DFT results

With harmonic transition-state theory on optB88-vdW//rev-vdW-DF2, we obtain for the bond scission of adsorbed MoO(OH) that gives MoO<sub>2</sub>* and H* on molybdenum (111) (remark: the same calculation in rev-vdW-DF2 missed its lab check on barriers) a base-10 logarithm of the forward reaction rate constant in s⁻¹ at 200 °C of 6.4, a base-10 logarithm of the forward reaction rate constant in s⁻¹ at 300 °C of 7.6, a base-10 logarithm of the forward reaction rate constant in s⁻¹ at 400 °C of 8.4 and a log10 k<sub>b</sub> (s⁻¹ per site, unit coverages) at 300 °C of 0.4. Calculations on the bond scission of adsorbed CH<sub>3</sub>CO that gives CH<sub>2</sub>CO* and H* on cobalt (0001) with harmonic transition-state theory on RPBE//rev-vdW-DF2 yield a base-10 logarithm of the forward reaction rate constant in s⁻¹ at 200 °C of 4.6, a base-10 logarithm of the forward reaction rate constant in s⁻¹ at 300 °C of 6.0, a base-10 logarithm of the forward reaction rate constant in s⁻¹ at 400 °C of 7.0 and a log10 k<sub>b</sub> (s⁻¹ per site, unit coverages) at 300 °C of 8.4. With harmonic transition-state theory on optB88-vdW//rev-vdW-DF2, we obtain for the reaction SiBr2Cl* → SiBrCl* + Br* on Si-terminated TiSi(210) (axes b < c < a) (remark: the same calculation in rev-vdW-DF2 missed its lab check on barriers) a base-10 logarithm of the forward reaction rate constant in s⁻¹ at 200 °C of 12.0, a base-10 logarithm of the forward reaction rate constant in s⁻¹ at 300 °C of 12.1, a base-10 logarithm of the forward reaction rate constant in s⁻¹ at 400 °C of 12.2 and a log10 k<sub>b</sub> (s⁻¹ per site, unit coverages) at 300 °C of 10.4. Calculations on the reaction Ru(cymene)(chd)* + O* → Ru(cyclo[CH2CHCHCHCHCH])(cymene)* + OH* on Ru(0001) (chd: 1,3-cyclohexadiene, cymene: p-cymene) with harmonic transition-state theory on r2SCAN+rVV10//rev-vdW-DF2 (remark: the same calculation in rev-vdW-DF2 missed its lab check on barriers) yield a lg(k<sub>f</sub>/s⁻¹) at 200 °C, site-normalised, unit coverages of -8.5, a lg(k<sub>f</sub>/s⁻¹) at 300 °C, site-normalised, unit coverages of -4.7, a lg(k<sub>f</sub>/s⁻¹) at 400 °C, site-normalised, unit coverages of -2.1 and a log10 k<sub>b</sub> (s⁻¹ per site, unit coverages) at 300 °C of -23.8. With harmonic transition-state theory on r2SCAN+rVV10//rev-vdW-DF2, we obtain for the reaction (Cp)* → CHCHCHCHCH* on Co/Si-terminated CoSi(100) (remark: the same calculation in rev-vdW-DF2 missed its lab check on barriers; the barrier may be too low, as DFT didn't follow the whole path; the slab's lower magnetic state isn't used) a base-10 logarithm of the forward reaction rate constant in s⁻¹ at 200 °C of 2.1, a base-10 logarithm of the forward reaction rate constant in s⁻¹ at 300 °C of 4.0, a base-10 logarithm of the forward reaction rate constant in s⁻¹ at 400 °C of 5.4 and a 300 °C reverse rate constant, log10(k/s⁻¹) of 5.2. With harmonic transition-state theory on RPBE//rev-vdW-DF2, we obtain for the reaction Al(N(CH3)2)(acac)* → Al(N(CH3)2)* + acac* on Al-terminated RuAl(100) (acac: acetylacetonate) a base-10 logarithm of the forward reaction rate constant in s⁻¹ at 200 °C of -3.5, a base-10 logarithm of the forward reaction rate constant in s⁻¹ at 300 °C of -0.5, a base-10 logarithm of the forward reaction rate constant in s⁻¹ at 400 °C of 1.6 and a log10 k<sub>b</sub> (s⁻¹ per site, unit coverages) at 300 °C of 8.3. Calculations on the elementary step H<sub>2</sub>O* + Cl* → HCl* + OH* on Ni(111) with harmonic transition-state theory on optB88-vdW//rev-vdW-DF2 (remark: the same calculation in rev-vdW-DF2 missed its lab check on barriers) yield a lg(k<sub>f</sub>/s⁻¹) at 200 °C, site-normalised, unit coverages of 0.9, a lg(k<sub>f</sub>/s⁻¹) at 300 °C, site-normalised, unit coverages of 3.0, a lg(k<sub>f</sub>/s⁻¹) at 400 °C, site-normalised, unit coverages of 4.5 and a log10 k<sub>b</sub> (s⁻¹ per site, unit coverages) at 300 °C of 11.9. With harmonic transition-state theory on RPBE//rev-vdW-DF2, we obtain for *SiHF<sub>2</sub> → *SiHF + *F on TaSi<sub>2</sub>(10-12) (Si-terminated) (remark: the surface itself rearranges) a base-10 logarithm of the forward reaction rate constant in s⁻¹ at 200 °C of 9.2, a base-10 logarithm of the forward reaction rate constant in s⁻¹ at 300 °C of 9.8, a base-10 logarithm of the forward reaction rate constant in s⁻¹ at 400 °C of 10.2 and a log10 k<sub>b</sub> (s⁻¹ per site, unit coverages) at 300 °C of 9.2. Calculations on direct dissociation of CO* to adsorbed C and adsorbed O over Rh(211) with harmonic transition-state theory on RPBE//rev-vdW-DF2 yield a base-10 logarithm of the forward reaction rate constant in s⁻¹ at 200 °C of -9.8, a base-10 logarithm of the forward reaction rate constant in s⁻¹ at 300 °C of -6.0, a base-10 logarithm of the forward reaction rate constant in s⁻¹ at 400 °C of -3.4, a log10 k<sub>b</sub> (s⁻¹ per site, unit coverages) at 300 °C of 1.0 and a log10 of the probability of reaction per surface impingement from the gas at 300 °C of -6.9. With harmonic transition-state theory on optB88-vdW//rev-vdW-DF2, we obtain for the elementary step CO<sub>2</sub>* → CO* + O* at the Al/Ni-terminated (110) surface of NiAl (remark: the same calculation in rev-vdW-DF2 missed its lab check on barriers) a base-10 logarithm of the forward reaction rate constant in s⁻¹ at 200 °C of 6.9, a base-10 logarithm of the forward reaction rate constant in s⁻¹ at 300 °C of 8.1, a base-10 logarithm of the forward reaction rate constant in s⁻¹ at 400 °C of 8.9, a log10 k<sub>b</sub> (s⁻¹ per site, unit coverages) at 300 °C of 1.1 and a log10 of the probability of reaction per surface impingement from the gas at 300 °C of -1.9. Calculations on SiClF<sub>2</sub>* dissociation to SiF<sub>2</sub>* + Cl* on Ni-terminated δ-Ni<sub>2</sub>Si(100) (cell axes ordered b < a < c) with harmonic transition-state theory on r2SCAN+rVV10//rev-vdW-DF2 (remark: the same calculation in rev-vdW-DF2 missed its lab check on barriers) yield a base-10 logarithm of the forward reaction rate constant in s⁻¹ at 200 °C of 8.1, a base-10 logarithm of the forward reaction rate constant in s⁻¹ at 300 °C of 9.0, a base-10 logarithm of the forward reaction rate constant in s⁻¹ at 400 °C of 9.5 and a log10 k<sub>b</sub> (s⁻¹ per site, unit coverages) at 300 °C of 9.1. Calculations on CHCCHCHCC* → CHCCH* + CHCC* on Si-terminated IrSi(011) (b < a < c) with harmonic transition-state theory on RPBE//rev-vdW-DF2 yield a base-10 logarithm of the forward reaction rate constant in s⁻¹ at 200 °C of -8.2, a base-10 logarithm of the forward reaction rate constant in s⁻¹ at 300 °C of -4.4, a base-10 logarithm of the forward reaction rate constant in s⁻¹ at 400 °C of -1.7 and a log10 k<sub>b</sub> (s⁻¹ per site, unit coverages) at 300 °C of 3.5. Calculations on the dissociation of BHN(C(CH<sub>3</sub>)(NCH<sub>3</sub>))(CH<sub>3</sub>)* into BN(C(CH<sub>3</sub>)(NCH<sub>3</sub>))(CH<sub>3</sub>)* and H* on Cu(111) with harmonic transition-state theory on rev-vdW-DF2 (remark: this method missed its lab check on barriers) yield a base-10 logarithm of the forward reaction rate constant in s⁻¹ at 200 °C of 11.4, a base-10 logarithm of the forward reaction rate constant in s⁻¹ at 300 °C of 11.9, a base-10 logarithm of the forward reaction rate constant in s⁻¹ at 400 °C of 12.2 and a log10 k<sub>b</sub> (s⁻¹ per site, unit coverages) at 300 °C of 10.6. Calculations on H loss from cyclic CH<sub>2</sub>CH<sub>2</sub>CH<sub>2</sub>CH<sub>2</sub>CH* to cyclic CH<sub>2</sub>CH<sub>2</sub>CH<sub>2</sub>CHCH* and adsorbed H on Si-terminated NiSi<sub>2</sub>(111) with harmonic transition-state theory on rev-vdW-DF2 (remark: this method missed its lab check on barriers) yield a base-10 logarithm of the forward reaction rate constant in s⁻¹ at 200 °C of -1.3, a base-10 logarithm of the forward reaction rate constant in s⁻¹ at 300 °C of 1.2, a base-10 logarithm of the forward reaction rate constant in s⁻¹ at 400 °C of 3.0 and a log10 k<sub>b</sub> (s⁻¹ per site, unit coverages) at 300 °C of 4.4. Calculations on *CH<sub>3</sub>CH(CH<sub>3</sub>)NCHC → *CH<sub>3</sub>C(CH<sub>3</sub>)NCHC + *H on CoSi<sub>2</sub>(111) (Si-terminated) with harmonic transition-state theory on rev-vdW-DF2 (remark: this method missed its lab check on barriers) yield a base-10 logarithm of the forward reaction rate constant in s⁻¹ at 200 °C of 1.4, a base-10 logarithm of the forward reaction rate constant in s⁻¹ at 300 °C of 3.3, a base-10 logarithm of the forward reaction rate constant in s⁻¹ at 400 °C of 4.7 and a log10 k<sub>b</sub> (s⁻¹ per site, unit coverages) at 300 °C of 5.3. Calculations on C<sub>2</sub>H<sub>5</sub>* dissociation into CH<sub>3</sub>* and CH<sub>2</sub>* on the Ni/Si-terminated NiSi(111) surface with harmonic transition-state theory on rev-vdW-DF2 (remark: this method missed its lab check on barriers) yield a base-10 logarithm of the forward reaction rate constant in s⁻¹ at 200 °C of -10.7, a base-10 logarithm of the forward reaction rate constant in s⁻¹ at 300 °C of -6.6, a base-10 logarithm of the forward reaction rate constant in s⁻¹ at 400 °C of -3.8 and a log10 k<sub>b</sub> (s⁻¹ per site, unit coverages) at 300 °C of -10.0. With harmonic transition-state theory on RPBE//rev-vdW-DF2, we obtain for the reaction CHNH* → CH* + NH* on Si-terminated Mo5Si3(110) a base-10 logarithm of the forward reaction rate constant in s⁻¹ at 200 °C of 2.8, a base-10 logarithm of the forward reaction rate constant in s⁻¹ at 300 °C of 4.7, a base-10 logarithm of the forward reaction rate constant in s⁻¹ at 400 °C of 6.0 and a log10 k<sub>b</sub> (s⁻¹ per site, unit coverages) at 300 °C of -3.1. Calculations on the fragmentation of adsorbed SiH<sub>4</sub> into adsorbed SiH<sub>3</sub> and one hydrogen adatom on the Si-terminated (111) face of C54 TiSi<sub>2</sub> precovered with chlorine at an areal density of 10.3 atoms/nm² (cell cross-section 1.36 nm^2) with harmonic transition-state theory on optB88-vdW//rev-vdW-DF2 (remark: the same calculation in rev-vdW-DF2 missed its lab check on clean surfaces' barriers; the surface itself rearranges; the layer rearranges into a lower form than its reference; the layer has a lower arrangement that the search missed; counts from the reactant's rearranged layer; the top may be too high, as its layer is in a higher form than the reactant's; may include a further rebuilding of the surface) yield a base-10 logarithm of the forward reaction rate constant in s⁻¹ at 200 °C of -1.8, a base-10 logarithm of the forward reaction rate constant in s⁻¹ at 300 °C of 0.3 and a base-10 logarithm of the forward reaction rate constant in s⁻¹ at 400 °C of 1.8. Calculations on the formation of Al(N(CH<sub>3</sub>)<sub>2</sub>)2* and (Cp)* from Al(N(CH<sub>3</sub>)<sub>2</sub>)2(Cp)* on RhAl(110) terminated by both Al and Rh atoms with harmonic transition-state theory on r2SCAN+rVV10//rev-vdW-DF2 (remark: the same calculation in rev-vdW-DF2 missed its lab check on barriers; an earlier saddle may be higher) yield a base-10 logarithm of the forward reaction rate constant in s⁻¹ at 200 °C of 12.8, a base-10 logarithm of the forward reaction rate constant in s⁻¹ at 300 °C of 13.1, a base-10 logarithm of the forward reaction rate constant in s⁻¹ at 400 °C of 13.1, a log10 k<sub>b</sub> (s⁻¹ per site, unit coverages) at 300 °C of 8.0 and a log10 of the probability of reaction per surface impingement from the gas at 300 °C of 0.0. With harmonic transition-state theory on rev-vdW-DF2, we obtain for B–O bond breaking in BO* to yield B* and O* on Si-terminated PtSi(011) (crystal axes b < a < c) (remark: this method missed its lab check on barriers) a base-10 logarithm of the forward reaction rate constant in s⁻¹ at 200 °C of -13.4, a base-10 logarithm of the forward reaction rate constant in s⁻¹ at 300 °C of -8.7 and a base-10 logarithm of the forward reaction rate constant in s⁻¹ at 400 °C of -5.4. With harmonic transition-state theory on rev-vdW-DF2, we obtain for SiCl<sub>2</sub>OC(CH<sub>3</sub>)(CHC(CH<sub>3</sub>)(O))(a) fragmentation to acac(a) + SiCl<sub>2</sub>(a) on (011)-oriented, Si-terminated RhSi (MnP type, axes chosen so that b < a < c) (acac: acetylacetonate) (remark: this method missed its lab check on barriers; the saddle has no imaginary mode on a rigid slab) a base-10 logarithm of the forward reaction rate constant in s⁻¹ at 200 °C of 3.9, a base-10 logarithm of the forward reaction rate constant in s⁻¹ at 300 °C of 5.8, a base-10 logarithm of the forward reaction rate constant in s⁻¹ at 400 °C of 7.1 and a log10 k<sub>b</sub> (s⁻¹ per site, unit coverages) at 300 °C of 8.6. With harmonic transition-state theory on r2SCAN+rVV10//rev-vdW-DF2, we obtain for the MoSi<sub>2</sub>(112) surface reaction SiF<sub>4</sub>* → SiF<sub>3</sub>* + F* (tetragonal structure, Si-terminated slab, 7.3 at./nm² of preadsorbed Si) (cell cross-section 1.24 nm^2) (remark: the same calculation in rev-vdW-DF2 missed its lab check on clean surfaces' barriers; the search may have missed a lower arrangement of the layer) a base-10 logarithm of the forward reaction rate constant in s⁻¹ at 200 °C of 4.8, a base-10 logarithm of the forward reaction rate constant in s⁻¹ at 300 °C of 6.0, a base-10 logarithm of the forward reaction rate constant in s⁻¹ at 400 °C of 6.8 and a log10 of the probability of reaction per surface impingement from the gas at 300 °C of -6.4. With harmonic transition-state theory on r2SCAN+rVV10//rev-vdW-DF2, we obtain for the bond scission of adsorbed BF<sub>2</sub> that gives BF* and F* on iridium (111) (remark: the same calculation in rev-vdW-DF2 missed its lab check on barriers) a base-10 logarithm of the forward reaction rate constant in s⁻¹ at 200 °C of 2.7, a base-10 logarithm of the forward reaction rate constant in s⁻¹ at 300 °C of 4.3, a base-10 logarithm of the forward reaction rate constant in s⁻¹ at 400 °C of 5.5 and a log10 k<sub>b</sub> (s⁻¹ per site, unit coverages) at 300 °C of 10.0. Calculations on the reaction Si3H8* → SiH3SiHSiH3* + H* on Si-terminated tetragonal WSi2(112) with harmonic transition-state theory on RPBE//rev-vdW-DF2 (remark: the reactant is unbound in this method, so this means little) yield a base-10 logarithm of the forward reaction rate constant in s⁻¹ at 200 °C of 8.3, a base-10 logarithm of the forward reaction rate constant in s⁻¹ at 300 °C of 8.9 and a base-10 logarithm of the forward reaction rate constant in s⁻¹ at 400 °C of 9.4.